First-principles data

## rhombohedral LaNa2O6I [R-3], F_O defect, 1/18 substitution
DFT-PBEsol results
net spin moment of the cell: 1 μB
largest spin moment on one atom: 0.157 μB